Simulation summary

otherwise H-passivated Si(110) surface, reaction SiH2Cl2(g) → SiH2Cl* + Cl* (dissociative adsorption) at two bonded surface atoms (bare Si and bare Si), cell cross-section 1.25 nm² parallel to the surface; RPBE//r2SCAN+rVV10 (remark: r2SCAN+rVV10 missed its lab check on barriers); activation barrier relative to the adsorbed state 0.11 eV; transition state energy with respect to the isolated reactants 0.33 eV; ΔE‡_rev 1.66 eV; ΔE‡_overall, largest rise from any state to a subsequent one 0.33 eV
OH-terminated amorphous HfO2 (6.7 OH nm⁻²), reaction [C5H7O2]* + Hf(NEtMe)4 → NEtMe* + [C5H7O2]Hf(NEtMe)3* (Hf(NEtMe)4 = tetrakis(ethylmethylamido)hafnium) at a full inhibitor layer of acetylacetone (enol) (bound by Hacac + OH* → C5H7O2* + H2O; 3.3 per nm²), less one molecule per cell,, cell footprint 1.19 nm²; optB88-vdW//r2SCAN+rVV10 (remark: not checked against measurements; crowded by its periodic images; from a constrained structure, not a true saddle; one patch of a glass that a learned potential made); activation energy from the adsorbed state 2.36 eV
(101) face of α-cristobalite (SiO2) bearing 4.9 single silanols (≡Si–OH) per square nanometre, reaction O-AlBr2* + H → O-AlBr* + HBr (ligand's removal by a hydrogen atom; following O-H* + AlBr3 → O-AlBr2* + HBr; the grafted Al is bonded to one O and one OH of the surface), calculated in a cell of 1.63 square nanometers; r2SCAN+rVV10 (remark: not checked against measurements); energy barrier relative to the adsorbed reactants 0.71 eV; E_TS relative to the separated reactants 0.60 eV; back-reaction barrier from the surface-bound products 0.04 eV; overall E_a (max. rise from any state to a later state, incl. desorption) 1.00 eV
otherwise hydrogen-covered silicon (001)-(2×1) surface, reaction SiH3CH3(g) → SiH3* + CH3* (dissociative adsorption; SiH3 goes to the Ge atom and CH3 to the Si atom) at the two atoms of one dimer (bare Si and bare Ge), cell cross-section 2.36 nm² parallel to the surface; ωB97M-V//r2SCAN+rVV10 with a CCSD(T) cluster correction (remark: r2SCAN+rVV10 missed its lab check on barriers); activation barrier relative to the adsorbed state 1.46 eV; transition state energy with respect to the isolated reactants 0.91 eV; ΔE‡_rev 3.20 eV; ΔE‡_overall, largest rise from any state to a subsequent one 1.46 eV
clean (100) surface of TiN, reaction Ru(dmbd)(CO)3 → Ru(CO)3* + dmbd* (Ru(dmbd)(CO)3 = tricarbonyl(2,3-dimethylbutadiene)ruthenium) at a full inhibitor layer of acetylacetone (enol) (bound by Hacac → C5H7O2* + ½ H2; 3.4 per nm²), cell footprint 1.78 nm²; optB88-vdW//r2SCAN+rVV10 (remark: not checked against measurements; from a constrained structure, not a true saddle; its electronic state is in doubt); activation energy from the adsorbed state 6.46 eV
β-Si3N4(0001) with 6.0 NH2 and 6.0 NH per nm², reaction Ru(chd)(CO)3 → Ru(chd)(CO)2* + CO (neutral ligand's displacement; chd = 1,3-cyclohexadiene), 1.50 nm² cell; ωB97M-V//r2SCAN+rVV10 (remark: not checked against measurements; a lower path may exist); activation barrier relative to the adsorbed state 1.54 eV; transition state energy with respect to the isolated reactants 0.91 eV; reverse barrier height with respect to the products in their adsorbed state 0.77 eV; effective energy barrier including the desorption step (largest climb from any state to any later state) 1.54 eV